Calculated properties

Cr1 Na1 O4 Ti1 [P2/c] by r2SCAN → mass per unit volume 3.74 g/cc, energy relative to competing phases 22 meV atom⁻¹, cohesive energy 5.67 eV atom⁻¹
Ni9 O10 [P-3m1] by r2SCAN+U → mass per unit volume 6.55 g/cc
cubic double perovskite Ba₂SmIrO₆ by PBE → mass per unit volume 7.68 g/cc, energy relative to competing phases -47 meV atom⁻¹, density of states at the Fermi energy 0.30 per eV per atom
FeO (iron monoxide) [R-3m] by r2SCAN+U → mass per unit volume 4.99 g/cc, energy relative to competing phases 153 meV atom⁻¹, density of states at the Fermi energy 0.71 per eV per atom; vs experiment: FeO (cubic, Fm-3m): density = 5700 kg/m³ (298 K)
Cs2 Nb1 Se6 Ti1 [Cm] by r2SCAN+rVV10 → mass per unit volume 4.93 g/cc, energy relative to competing phases 38 meV atom⁻¹, cohesive energy 4.15 eV atom⁻¹, density of states at the Fermi energy 0.47 per eV per atom
Mg1 Nd1 Pt1 [P-62m] by r2SCAN → mass per unit volume 8.93 g/cc, energy relative to competing phases -48 meV atom⁻¹, density of states at the Fermi energy 0.79 per eV per atom
Lu2 Ni2 Sn1 [P4/mbm] by r2SCAN → mass per unit volume 10.53 g/cc, energy relative to competing phases 11 meV atom⁻¹, cohesive energy 4.83 eV atom⁻¹, density of states at the Fermi energy 0.54 per eV per atom
Be3N2 [P63/mmc] by r2SCAN → mass per unit volume 2.70 g/cc, energy relative to competing phases 31 meV atom⁻¹, cohesive energy 5.38 eV atom⁻¹; vs experiment: density = 2.71 g/cm³ (β, hexagonal, theoretical (X-ray) density)